Q: What does r²SCAN give for B1 yttrium phosphide?
A: The highest phonon frequency is 335 cm-1, the mean phonon frequency is 205 cm-1, the Debye temperature of the mean phonon frequency is 393 K, the widest phonon gap is 13 cm-1, the zero point energy is 38.1 meV/atom and the isochoric specific heat at 298 K is 0.381 J/(g K).

Task: estimate the r²SCAN result for FeAsSe (P21/c).
Answer: mean on site force constant (Fe) 268 N/m, mean on site force constant (As) 176 N/m and mean on site force constant (Se) 226 N/m